First-principles data

Y2TiAl9 (P-3m1) by HSE06 (remark: doubtful: it includes the strain energy of another functional's geometry) → ΔHf -0.4 eV/atom